First-principles data

Crystal; Symmetry; Theory; Result
YSiO2N; Cmcm; DFT-r2SCAN; "mean Y Bader volume 12.8 Å3; mean Si Bader volume 2.9 Å3; mean O Bader volume 16.1 Å3; mean N Bader volume 16.6 Å3"
cesium manganese bromide Cs2Mn3Br8; C2/m; r2SCAN+U+rVV10; "electron DOS effective mass 0.44 mₑ; effective DOS Nc (T = 300 K) 7.3e+18 cm⁻³; splitting between the lowest CB and the next like-spin CB 0.31 eV; hole effective mass mh* 18 mₑ; DOS effective mass m*_DOS (holes) 8.7 mₑ; VB effective density of states at 300 K 6.5e+20 cm⁻³"